DFT results

crystal  space group  theory  remark  mixing energy relative to TlGaTe2 and TlGaSe2 in the I4/mcm structure [meV per atom]
ordered TlGaTe1.5Se0.5  No. 42  PW91  doubtful: it includes the strain energy of another functional's geometry  6.603